WC predicts that RbKO2 in C2/m (2:2 superlattice) has a formation energy of -1.28 eV per atom.

MACE-MPA-0 (machine-learned potential) predicts that LuScMn2Ru2Si4 in C222 has a formation energy of -0.74 eV per atom.

r2SCAN+SOC gives Y4GePTe2 in Cmmm (remark: doubtful: it includes the strain energy of another functional's geometry) a formation energy of -1.50 eV per atom.

DFT-PBEsol gives Ag2ZnCdInGa in Pm (1:1 superlattice) a formation energy of 0.02 eV per atom.

DFT (LDA) predicts that WRe4Al in F-43m (remark: doubtful: it includes the strain energy of another functional's geometry) has a formation energy of 0.33 eV per atom.

PET-MAD-S 1.6 (machine-learned potential) gives Zr6GeBi2 in P-6 a formation energy of -0.51 eV per atom.

DFT (r2SCAN) predicts that CaAg2Ge2 in I4/mmm has a formation energy of -0.33 eV per atom.

DFT (r2SCAN) gives LaNbVSi2C in P4/mmm (2:2 superlattice) a formation energy of -0.66 eV per atom.

rVV10 gives niobium diarsenide (NbAs2) in C2/m (remark: doubtful: it includes the strain energy of another functional's geometry) a formation energy of -0.42 eV per atom.

DFT-PBEsol predicts that Lu3InC in Pm-3m has a formation energy of -0.59 eV per atom.

DFT (r2SCAN) predicts that CaCdP in C2/m has a formation energy of -0.83 eV per atom.

hybrid DFT (HSE06) gives NbWFe2Co8 in P-4m2 (2 + 2 superlattice) (remark: doubtful: it includes the strain energy of another functional's geometry) a formation energy of 0.11 eV per atom.